rev-vdW-DF2//r²SCAN+rVV10 predicts that bis(cyclopentadienyl)dihydridomolybdenum adsorbed on clean Ru(0001) (1.01 nm² cell) (remark: this method missed its lab check on desorption; crowded by its periodic images; the adsorbed molecule has a nearly broken bond) has a ΔE$_{ads}$ for the molecularly adsorbed state (negative = stable) of -3.81 eV.
rev-vdW-DF2//r²SCAN+rVV10 gives HfCl4 adsorbed on a full inhibitor layer of ethanol (bound by EtOH → C2H5O* + H*; 5.1 per nm²), less one molecule per cell, on bare C54-TiSi2(001) (1.57 nm² cell) (remark: not checked against measurements; the slab has a lower form) a ΔE$_{ads}$ for the molecularly adsorbed state (negative = stable) of -0.50 eV.
optB88-vdW//r²SCAN+rVV10 predicts that H2 adsorbed on amorphous Al2O3 with 7.2 OH per nm², carrying the product of Ru(dmbd)(CO)3 → Ru(dmbd)(CO)2* + CO (1.11 nm² cell) (remark: not checked against measurements; one patch of a glass that a learned potential made; the slab has a lower form) has a ΔE$_{ads}$ for the molecularly adsorbed state (negative = stable) of -0.14 eV.
optB88-vdW//r²SCAN+rVV10 predicts that bis(ethylcyclopentadienyl)ruthenium adsorbed on a full inhibitor layer of aniline (bound by aniline + OH* → C6H6N* + H2O; 2.3 per nm²) on hydroxylated m-ZrO$_{2}$(-111) with 4.5 × 10¹⁴ bridging OH/cm² (1.33 nm² cell) (remark: not checked against measurements) has a ΔE$_{ads}$ for the molecularly adsorbed state (negative = stable) of -1.21 eV.
rev-vdW-DF2//r²SCAN+rVV10 gives chlorotrimethylsilane adsorbed on a-Si$_{3}$N$_{4}$ with 4.3 NH$_{2}$/nm² and 4.3 NH/nm² (1.16 nm² cell) (remark: not checked against measurements; one patch of a glass that a learned potential made; the slab has a lower form) a ΔE$_{ads}$ for the molecularly adsorbed state (negative = stable) of -0.52 eV.
rev-vdW-DF2//r²SCAN+rVV10 predicts that MoOF4 adsorbed on a full inhibitor layer of butanethiol (bound by BuSH → C4H9S* + ½ H2; 5.6 per nm²), less one molecule per cell, on bare TiN(100) (1.78 nm² cell) (remark: not checked against measurements; it binds more strongly between the inhibitors; the adsorbed precursor is ionized, so this holds only at about one per cell; the reference layer relaxed to a lower form) has a ΔE$_{ads}$ for the molecularly adsorbed state (negative = stable) of -0.65 eV.
rev-vdW-DF2//r²SCAN+rVV10 gives bis(ethylbenzene)molybdenum adsorbed on a full inhibitor layer of ethanol (bound by EtOH → C2H5O* + ½ H2; 5.9 per nm²) on bare Mo(110) (1.54 nm² cell) (remark: not checked against measurements) a ΔE$_{ads}$ for the molecularly adsorbed state (negative = stable) of -0.43 eV.
r²SCAN+rVV10 gives MoCl5 adsorbed on a full inhibitor layer of acetic acid (bound by AcOH + OH* → C2H3O2* + H2O; 4.1 per nm²), less one molecule per cell, on amorphous TiO$_{2}$ with 4.1 OH/nm² (1.46 nm² cell) (remark: not checked against measurements; one patch of a glass that a learned potential made) a ΔE$_{ads}$ for the molecularly adsorbed state (negative = stable) of -1.22 eV.
ωB97M-V//r²SCAN+rVV10 predicts that AsH3 adsorbed on amorphous HfO$_{2}$ with 6.7 OH/nm² (1.19 nm² cell) (remark: not checked against measurements; one patch of a glass that a learned potential made) has a ΔE$_{ads}$ for the molecularly adsorbed state (negative = stable) of -0.59 eV.
HSE06-D3(BJ)//r²SCAN+rVV10 gives HfCl4 adsorbed on amorphous WO$_{3}$ with 4.1 × 10¹⁴ OH/cm² (model of W native oxide) (1.46 nm² cell) (remark: not checked against measurements; one patch of a glass that a learned potential made) a ΔE$_{ads}$ for the molecularly adsorbed state (negative = stable) of -1.38 eV.
HSE06-D3(BJ)//r²SCAN+rVV10 gives H2 adsorbed on a full inhibitor layer of acetic acid (bound by AcOH + OH* → C2H3O2* + H2O; 3.9 per nm²) on amorphous Ta$_{2}$O$_{5}$ with 4.7 OH/nm² (1.27 nm² cell) (remark: r2SCAN+rVV10 missed its lab check on layers' densities and losses; one patch of a glass that a learned potential made; the reference surface relaxed to a lower form; the slab has a lower form) a ΔE$_{ads}$ for the molecularly adsorbed state (negative = stable) of -0.11 eV.
optB88-vdW//r²SCAN+rVV10 gives SiCl4 adsorbed on methyl-functionalized amorphous SiO$_{2}$ (model of SiOCH) with 2.8 Si-CH$_{3}$/nm² and 1.4 OH/nm² (1.45 nm² cell) (remark: not checked against measurements; one patch of a glass that a learned potential made; the slab may have a lower form) a ΔE$_{ads}$ for the molecularly adsorbed state (negative = stable) of -0.63 eV.
rev-vdW-DF2//r²SCAN+rVV10 gives bis(ethylcyclopentadienyl)ruthenium adsorbed on a full inhibitor layer of butylphosphonic acid (bound by BuPO3H2 → PC4H10O3* + ½ H2; 5.4 per nm²), less one molecule per cell, on clean Cu(111) (1.48 nm² cell) (remark: not checked against measurements; the reference layer relaxed to a lower form) a ΔE$_{ads}$ for the molecularly adsorbed state (negative = stable) of -0.44 eV.
optB88-vdW//r²SCAN+rVV10 gives tetrakis(dimethylamido)hafnium adsorbed on a full inhibitor layer of ethanol (bound by EtOH → C2H5O* + ½ H2; 5.4 per nm²) on clean Co(0001) (1.47 nm² cell) (remark: not checked against measurements) a ΔE$_{ads}$ for the molecularly adsorbed state (negative = stable) of -0.86 eV.
RPBE//r²SCAN+rVV10 predicts that tetrakis(dimethylamido)titanium adsorbed on clean W(110) (1.13 nm² cell) (remark: not checked against measurements) has a ΔE$_{ads}$ for the molecularly adsorbed state (negative = stable) of -0.10 eV.
r²SCAN+rVV10 predicts that HfCl4 adsorbed on a full inhibitor layer of aniline (bound by aniline → C6H6N* + H*; 2.7 per nm²) on clean NiSi(010) (Pnma setting, b the shortest axis) (1.13 nm² cell) (remark: not checked against measurements; the slab has a lower form) has a ΔE$_{ads}$ for the molecularly adsorbed state (negative = stable) of -1.23 eV.